* gas-phase protolysis Ir(C2H4)2Cp + N2H4 → Ir(NH2NH)(C2H4)2 + CpH: transition-state theory with Eckart tunneling on ωB97M-V//ωB97X-D3(BJ) (remark: this method missed its lab check on rates) log10 rate constant (cm3 molecule-1 s-1, 100 °C, high-P limit) -36.7, log10 rate constant (cm3 molecule-1 s-1, 200 °C, high-P limit) -32.1, log10 rate constant (cm3 molecule-1 s-1, 300 °C, high-P limit) -29.1, log10 rate constant (cm3 molecule-1 s-1, 400 °C, high-P limit) -26.9
* gas-phase silylation reaction Co(CH2CHCH2)(CO)3 + Si2H6 → Co(SiH3)(CO)3 + SiH3CH2CHCH2: transition-state theory with Eckart tunneling on PW6B95-D3(BJ)//ωB97X-D3(BJ) (remark: not checked against measurements; part of the path wasn't followed, so the barrier may be higher) log10 rate constant (cm3 molecule-1 s-1, 100 °C, high-P limit) -26.6, log10 rate constant (cm3 molecule-1 s-1, 200 °C, high-P limit) -24.1, log10 rate constant (cm3 molecule-1 s-1, 300 °C, high-P limit) -22.4, log10 rate constant (cm3 molecule-1 s-1, 400 °C, high-P limit) -21.2
* protolysis reaction NbCl5(g) + (CH3)3CNH2(g) → Nb((CH3)3CNH)Cl4(g) + HCl(g): transition-state theory with Eckart tunneling on PW6B95-D3(BJ)//ωB97X-D3(BJ) (remark: the same calculation in ωB97M-V missed its lab check on rates) log10 rate constant (cm3 molecule-1 s-1, 100 °C, high-P limit) -19.8, log10 rate constant (cm3 molecule-1 s-1, 200 °C, high-P limit) -18.8, log10 rate constant (cm3 molecule-1 s-1, 300 °C, high-P limit) -18.1, log10 rate constant (cm3 molecule-1 s-1, 400 °C, high-P limit) -17.6
* gas-phase reaction Al(CH3)3 + HOSiH2OSiH2OH → Al(OSiH2OSiH2OH)(CH3)2 + CH4, path: proton relay through the neighboring OH; second reactant: a molecular model of a pair of neighbouring silanols; surface modeled: silica: transition-state theory with Eckart tunneling on CCSD(T)//ωB97X-D3(BJ) (remark: not checked against measurements; the direct proton transfer may be lower; overstated, as the saddle lies below the reactants) log10 rate constant (cm3 molecule-1 s-1, 100 °C, high-P limit) -12.4, log10 rate constant (cm3 molecule-1 s-1, 200 °C, high-P limit) -13.1, log10 rate constant (cm3 molecule-1 s-1, 300 °C, high-P limit) -13.5, log10 rate constant (cm3 molecule-1 s-1, 400 °C, high-P limit) -13.7
* the gas-phase protolysis MoO2I2 + HCl → MoO2ClI + HI: transition-state theory with Eckart tunneling on PW6B95-D3(BJ)//ωB97X-D3(BJ) (remark: the same calculation in ωB97M-V missed its lab check on rates) log10 rate constant (cm3 molecule-1 s-1, 100 °C, high-P limit) -21.7, log10 rate constant (cm3 molecule-1 s-1, 200 °C, high-P limit) -19.9, log10 rate constant (cm3 molecule-1 s-1, 300 °C, high-P limit) -18.7, log10 rate constant (cm3 molecule-1 s-1, 400 °C, high-P limit) -17.8
* gas-phase reaction MoOCl3 + SiH3N(CH3)2 → MoO(N(CH3)2)Cl2 + SiH3Cl: transition-state theory with Eckart tunneling on ωB97M-V//ωB97X-D3(BJ) (remark: not checked against measurements; overstated, as the saddle lies below the reactants) log10 rate constant (cm3 molecule-1 s-1, 100 °C, high-P limit) -12.6, log10 rate constant (cm3 molecule-1 s-1, 200 °C, high-P limit) -13.4, log10 rate constant (cm3 molecule-1 s-1, 300 °C, high-P limit) -13.8, log10 rate constant (cm3 molecule-1 s-1, 400 °C, high-P limit) -14.1
* the gas-phase ligand exchange Al(CH3)2Cl + Si2H6 → AlH(CH3)Cl + CH3SiH2SiH3: transition-state theory with Eckart tunneling on PBE0-D3(BJ)//ωB97X-D3(BJ) (remark: not checked against measurements) log10 rate constant (cm3 molecule-1 s-1, 100 °C, high-P limit) -27.1, log10 rate constant (cm3 molecule-1 s-1, 200 °C, high-P limit) -24.6, log10 rate constant (cm3 molecule-1 s-1, 300 °C, high-P limit) -22.9, log10 rate constant (cm3 molecule-1 s-1, 400 °C, high-P limit) -21.7
* gas-phase silylation reaction TiI4 + Si2H6 → Ti(SiH3)I3 + SiH3I: transition-state theory with Eckart tunneling on ωB97M-V//ωB97X-D3(BJ) (remark: not checked against measurements) log10 rate constant (cm3 molecule-1 s-1, 100 °C, high-P limit) -36.0, log10 rate constant (cm3 molecule-1 s-1, 200 °C, high-P limit) -31.4, log10 rate constant (cm3 molecule-1 s-1, 300 °C, high-P limit) -28.4, log10 rate constant (cm3 molecule-1 s-1, 400 °C, high-P limit) -26.2
* gas-phase ligand exchange Rh(C2H4)2(acac) + AlH3 → RhH(C2H4)2 + AlH2(acac), acac: acetylacetonate: transition-state theory with Eckart tunneling on PBE0-D3(BJ)//ωB97X-D3(BJ) (remark: not checked against measurements; in ωB97M-V at 300 °C it's limited by collisions, so only an upper bound; overstated, as the saddle lies below the reactants) log10 rate constant (cm3 molecule-1 s-1, 100 °C, high-P limit) -9.4, log10 rate constant (cm3 molecule-1 s-1, 200 °C, high-P limit) -9.3, log10 rate constant (cm3 molecule-1 s-1, 300 °C, high-P limit) -9.3, log10 rate constant (cm3 molecule-1 s-1, 400 °C, high-P limit) -9.2
* gas-phase reaction NbI5 + HCl → NbClI4 + HI: transition-state theory with Eckart tunneling on PBE0-D3(BJ)//ωB97X-D3(BJ) (remark: the same calculation in ωB97M-V missed its lab check on rates) log10 rate constant (cm3 molecule-1 s-1, 100 °C, high-P limit) -15.3, log10 rate constant (cm3 molecule-1 s-1, 200 °C, high-P limit) -14.9, log10 rate constant (cm3 molecule-1 s-1, 300 °C, high-P limit) -14.6, log10 rate constant (cm3 molecule-1 s-1, 400 °C, high-P limit) -14.3
* gas-phase reaction MoOCl4 + Si(OH)(OSiH3)3 → Mo(OSi(OSiH3)3)(OH)Cl4, second reactant: a molecular model of a lone silanol; surface modeled: silica: transition-state theory with Eckart tunneling on PBE0-D3(BJ)//ωB97X-D3(BJ) (ωB97X-V for some structures) (remark: not checked against measurements) log10 rate constant (cm3 molecule-1 s-1, 100 °C, high-P limit) -27.7, log10 rate constant (cm3 molecule-1 s-1, 200 °C, high-P limit) -25.4, log10 rate constant (cm3 molecule-1 s-1, 300 °C, high-P limit) -23.9, log10 rate constant (cm3 molecule-1 s-1, 400 °C, high-P limit) -22.9
* gas-phase reaction Ru(EtCp)(dmpd) + C6H5OH → Ru(OC6H5)(dmpd) + EtCpH, second reactant: a molecular model of a phenolic hydroxyl; surface modeled: an oxidised carbon mask, or a resist; EtCpH: 1-ethylcyclopentadiene, dmpd: 2,4-dimethylpentadienyl: transition-state theory with Eckart tunneling on PW6B95-D3(BJ)//ωB97X-D3(BJ) (remark: not checked against measurements) log10 rate constant (cm3 molecule-1 s-1, 100 °C, high-P limit) -37.6, log10 rate constant (cm3 molecule-1 s-1, 200 °C, high-P limit) -33.1, log10 rate constant (cm3 molecule-1 s-1, 300 °C, high-P limit) -30.2, log10 rate constant (cm3 molecule-1 s-1, 400 °C, high-P limit) -28.2
* gas-phase silylation reaction GeCl4 + SiH4 → GeCl3SiH3 + HCl: transition-state theory with Eckart tunneling on r2SCAN-D4//ωB97X-D3(BJ) (remark: not checked against measurements) log10 rate constant (cm3 molecule-1 s-1, 100 °C, high-P limit) -42.6, log10 rate constant (cm3 molecule-1 s-1, 200 °C, high-P limit) -36.2, log10 rate constant (cm3 molecule-1 s-1, 300 °C, high-P limit) -32.0, log10 rate constant (cm3 molecule-1 s-1, 400 °C, high-P limit) -29.0
* the gas-phase silylation B(CH3)3 + Si2H6 → CH3B(CH3)SiH3 + SiH3CH3: transition-state theory with Eckart tunneling on ωB97M-V//ωB97X-D3(BJ) (remark: not checked against measurements) log10 rate constant (cm3 molecule-1 s-1, 100 °C, high-P limit) -38.3, log10 rate constant (cm3 molecule-1 s-1, 200 °C, high-P limit) -33.4, log10 rate constant (cm3 molecule-1 s-1, 300 °C, high-P limit) -30.2, log10 rate constant (cm3 molecule-1 s-1, 400 °C, high-P limit) -27.8
* gas-phase reaction MoCl4 + HI → MoCl3I + HCl: transition-state theory with Eckart tunneling on PW6B95-D3(BJ)//ωB97X-D3(BJ) (remark: the same calculation in ωB97M-V missed its lab check on rates) log10 rate constant (cm3 molecule-1 s-1, 100 °C, high-P limit) -20.6, log10 rate constant (cm3 molecule-1 s-1, 200 °C, high-P limit) -18.8, log10 rate constant (cm3 molecule-1 s-1, 300 °C, high-P limit) -17.7, log10 rate constant (cm3 molecule-1 s-1, 400 °C, high-P limit) -16.9
* addition channel of the gas-phase WO2Cl2 + Si2H6 reaction leading to WO(SiH3O)(SiH3)Cl2: transition-state theory with Eckart tunneling on ωB97M-V//ωB97X-D3(BJ) (remark: not checked against measurements; may be far slower at low pressure) log10 rate constant (cm3 molecule-1 s-1, 100 °C, high-P limit) -31.2, log10 rate constant (cm3 molecule-1 s-1, 200 °C, high-P limit) -27.8, log10 rate constant (cm3 molecule-1 s-1, 300 °C, high-P limit) -25.5, log10 rate constant (cm3 molecule-1 s-1, 400 °C, high-P limit) -23.9
* Pt(CH3)2(CO)2 + SiH4 → PtH(SiH3)(CH3)2(CO)2 (gas phase, oxidative addition): transition-state theory with Eckart tunneling on PBE0-D3(BJ)//ωB97X-D3(BJ) (remark: the same calculation in ωB97M-V missed its lab check on rates; may be far slower at low pressure) log10 rate constant (cm3 molecule-1 s-1, 100 °C, high-P limit) -25.1, log10 rate constant (cm3 molecule-1 s-1, 200 °C, high-P limit) -22.6, log10 rate constant (cm3 molecule-1 s-1, 300 °C, high-P limit) -21.0, log10 rate constant (cm3 molecule-1 s-1, 400 °C, high-P limit) -19.8
* vapor-phase ligand metathesis of SiHCl3 with Zn(C2H5)2 giving SiHCl2CH2CH3 and Zn(C2H5)Cl: transition-state theory with Eckart tunneling on PW6B95-D3(BJ)//ωB97X-D3(BJ) (remark: not checked against measurements) log10 rate constant (cm3 molecule-1 s-1, 100 °C, high-P limit) -24.2, log10 rate constant (cm3 molecule-1 s-1, 200 °C, high-P limit) -22.4, log10 rate constant (cm3 molecule-1 s-1, 300 °C, high-P limit) -21.2, log10 rate constant (cm3 molecule-1 s-1, 400 °C, high-P limit) -20.3
* Pt(acac)2 + AlH3 → PtH(acac) + AlH2(acac) (ligand exchange, gas phase), acac: acetylacetonate: transition-state theory with Eckart tunneling on PBE0-D3(BJ)//ωB97X-D3(BJ) (remark: not checked against measurements; a far lower saddle may exist; overstated, as the saddle lies below the reactants) log10 rate constant (cm3 molecule-1 s-1, 100 °C, high-P limit) -10.7, log10 rate constant (cm3 molecule-1 s-1, 200 °C, high-P limit) -11.2, log10 rate constant (cm3 molecule-1 s-1, 300 °C, high-P limit) -11.5, log10 rate constant (cm3 molecule-1 s-1, 400 °C, high-P limit) -11.7
* the gas-phase silylation YCl3 + SiH4 → Y(SiH3)Cl2 + HCl: transition-state theory with Eckart tunneling on ωB97M-V//ωB97X-D3(BJ) (remark: not checked against measurements; in ωB97M-V at 300 °C it's limited by the products' separation, so only an upper bound) log10 rate constant (cm3 molecule-1 s-1, 100 °C, high-P limit) -40.0, log10 rate constant (cm3 molecule-1 s-1, 200 °C, high-P limit) -33.2, log10 rate constant (cm3 molecule-1 s-1, 300 °C, high-P limit) -28.7, log10 rate constant (cm3 molecule-1 s-1, 400 °C, high-P limit) -25.7
* addition channel of the gas-phase WO2Cl2 + Si2H6 reaction leading to W(SiH3O)2Cl2: transition-state theory with Eckart tunneling on PBE0-D3(BJ)//ωB97X-D3(BJ) (remark: not checked against measurements; spin-contaminated; needs a change of spin, so may be far slower; may be far slower at low pressure; a path in another spin may be far faster; strong spin-orbit coupling is left out) log10 of the HPL rate coefficient (cm³ molecule⁻¹ s⁻¹) on the singlet PES at 100 °C -40.8, log10 of the HPL rate coefficient (cm³ molecule⁻¹ s⁻¹) on the singlet PES at 200 °C -35.3, log10 of the HPL rate coefficient (cm³ molecule⁻¹ s⁻¹) on the singlet PES at 300 °C -31.7, log10 of the HPL rate coefficient (cm³ molecule⁻¹ s⁻¹) on the singlet PES at 400 °C -29.1
* gas-phase abstraction Ir(acac)(CO)2 + CH3 → Ir(CH3C(O)CHC(CH2)O)(CO)2 + CH4, acac: acetylacetonate: transition-state theory with Eckart tunneling on PW6B95-D3(BJ)//ωB97X-D3(BJ) (remark: not checked against measurements) log10 rate constant (cm3 molecule-1 s-1, 100 °C, high-P limit) -16.2, log10 rate constant (cm3 molecule-1 s-1, 200 °C, high-P limit) -15.6, log10 rate constant (cm3 molecule-1 s-1, 300 °C, high-P limit) -15.2, log10 rate constant (cm3 molecule-1 s-1, 400 °C, high-P limit) -14.8
* homogeneous gas reaction HfCl4 + CH3 → HfCl3 + CH3Cl (abstraction route): transition-state theory with Eckart tunneling on ωB97M-V//ωB97X-D3(BJ) (remark: not checked against measurements; strong spin-orbit coupling is left out) log10 rate constant (cm3 molecule-1 s-1, 100 °C, high-P limit) -29.7, log10 rate constant (cm3 molecule-1 s-1, 200 °C, high-P limit) -26.0, log10 rate constant (cm3 molecule-1 s-1, 300 °C, high-P limit) -23.6, log10 rate constant (cm3 molecule-1 s-1, 400 °C, high-P limit) -21.9
* gas-phase reaction Al(CH3CH(CH3)O)(CH3)2 + B(OH)(OSiH3)2 → Al(OB(OSiH3)2)(CH3CH(CH3)O)(CH3) + CH4, second reactant: a molecular model of boron's hydroxyl; surface modeled: silica: transition-state theory with Eckart tunneling on r2SCAN-D4//ωB97X-D3(BJ) (remark: not checked against measurements; overstated, as the saddle lies below the reactants) log10 rate constant (cm3 molecule-1 s-1, 100 °C, high-P limit) -14.1, log10 rate constant (cm3 molecule-1 s-1, 200 °C, high-P limit) -14.8, log10 rate constant (cm3 molecule-1 s-1, 300 °C, high-P limit) -15.2, log10 rate constant (cm3 molecule-1 s-1, 400 °C, high-P limit) -15.4
* gas-phase silylation reaction SnCl4 + Si2H6 → Sn(SiH3)Cl3 + SiH3Cl: transition-state theory with Eckart tunneling on PBE0-D3(BJ)//ωB97X-D3(BJ) (remark: not checked against measurements) log10 rate constant (cm3 molecule-1 s-1, 100 °C, high-P limit) -35.8, log10 rate constant (cm3 molecule-1 s-1, 200 °C, high-P limit) -31.2, log10 rate constant (cm3 molecule-1 s-1, 300 °C, high-P limit) -28.1, log10 rate constant (cm3 molecule-1 s-1, 400 °C, high-P limit) -26.0
* the gas-phase ligand exchange BCl3 + AlH3 → BHCl2 + AlH2Cl: transition-state theory with Eckart tunneling on ωB97M-V//ωB97X-D3(BJ) (remark: not checked against measurements; in ωB97M-V at 300 °C it's limited by collisions, so only an upper bound; overstated, as the saddle lies below the reactants; a second search found a slower path, over a saddle) log10 rate constant (cm3 molecule-1 s-1, 100 °C, high-P limit) -9.3, log10 rate constant (cm3 molecule-1 s-1, 200 °C, high-P limit) -9.3, log10 rate constant (cm3 molecule-1 s-1, 300 °C, high-P limit) -9.3, log10 rate constant (cm3 molecule-1 s-1, 400 °C, high-P limit) -9.2
* the gas-phase ligand exchange TaI5 + AlH3 → TaHI4 + AlH2I: transition-state theory with Eckart tunneling on ωB97M-V//ωB97X-D3(BJ) (remark: not checked against measurements; in ωB97M-V at 300 °C it's limited by collisions, so only an upper bound; overstated, as the saddle lies below the reactants) log10 rate constant (cm3 molecule-1 s-1, 100 °C, high-P limit) -9.4, log10 rate constant (cm3 molecule-1 s-1, 200 °C, high-P limit) -9.3, log10 rate constant (cm3 molecule-1 s-1, 300 °C, high-P limit) -9.3, log10 rate constant (cm3 molecule-1 s-1, 400 °C, high-P limit) -9.3
* gas-phase protolysis Ir(EtCp)(chd) + CH3OH → Ir(CH3O)(chd) + EtCpH, EtCpH: 1-ethylcyclopentadiene, chd: 1,3-cyclohexadiene: transition-state theory with Eckart tunneling on ωB97M-V//ωB97X-D3(BJ) (remark: this method missed its lab check on rates; part of the path wasn't followed, so the barrier may be higher) log10 rate constant (cm3 molecule-1 s-1, 100 °C, high-P limit) -35.8, log10 rate constant (cm3 molecule-1 s-1, 200 °C, high-P limit) -31.3, log10 rate constant (cm3 molecule-1 s-1, 300 °C, high-P limit) -28.4, log10 rate constant (cm3 molecule-1 s-1, 400 °C, high-P limit) -26.3
* the gas-phase abstraction Ru(cymene)(chd) + H → Ru(cyclo[C(C(CH3)2)CHCHC(CH3)CHCH])(chd) + H2, chd: 1,3-cyclohexadiene, cymene: p-cymene: transition-state theory with Eckart tunneling on PW6B95-D3(BJ)//ωB97X-D3(BJ) (remark: not checked against measurements) log10 rate constant (cm3 molecule-1 s-1, 100 °C, high-P limit) -12.0, log10 rate constant (cm3 molecule-1 s-1, 200 °C, high-P limit) -11.7, log10 rate constant (cm3 molecule-1 s-1, 300 °C, high-P limit) -11.5, log10 rate constant (cm3 molecule-1 s-1, 400 °C, high-P limit) -11.3
* gas-phase reaction Si(CH3)3(N(CH3)2) + SiH3OH → Si(CH3)3(OSiH3) + HN(CH3)2, second reactant: a molecular model of a lone silanol, in its smallest model; surface modeled: silica: transition-state theory with Eckart tunneling on ωB97M-V//ωB97X-D3(BJ) (remark: not checked against measurements) log10 rate constant (cm3 molecule-1 s-1, 100 °C, high-P limit) -21.8, log10 rate constant (cm3 molecule-1 s-1, 200 °C, high-P limit) -20.5, log10 rate constant (cm3 molecule-1 s-1, 300 °C, high-P limit) -19.7, log10 rate constant (cm3 molecule-1 s-1, 400 °C, high-P limit) -19.1
* gas-phase reaction WF6 + SiCl(OSiH3)3 → WClF5 + SiF(OSiH3)3, second reactant: a molecular model of a chloride; surface modeled: silica: transition-state theory with Eckart tunneling on ωB97M-V//ωB97X-D3(BJ) (remark: not checked against measurements) log10 rate constant (cm3 molecule-1 s-1, 100 °C, high-P limit) -33.6, log10 rate constant (cm3 molecule-1 s-1, 200 °C, high-P limit) -30.0, log10 rate constant (cm3 molecule-1 s-1, 300 °C, high-P limit) -27.6, log10 rate constant (cm3 molecule-1 s-1, 400 °C, high-P limit) -25.9
* vapor-phase ligand metathesis of BCl3 with SiH3N(CH3)2 giving BCl2N(CH3)2 and SiH3Cl: transition-state theory with Eckart tunneling on PBE0-D3(BJ)//ωB97X-D3(BJ) (remark: not checked against measurements; overstated, as the saddle lies below the reactants) log10 rate constant (cm3 molecule-1 s-1, 100 °C, high-P limit) -12.2, log10 rate constant (cm3 molecule-1 s-1, 200 °C, high-P limit) -12.9, log10 rate constant (cm3 molecule-1 s-1, 300 °C, high-P limit) -13.3, log10 rate constant (cm3 molecule-1 s-1, 400 °C, high-P limit) -13.6